DFT results

baddeleyite (zirconia), Zn on the Zr site, charge state -2; HSE; k_stretch(Zn–O) for the 2nd closest O atom to Zn: 2.1 eV/Å²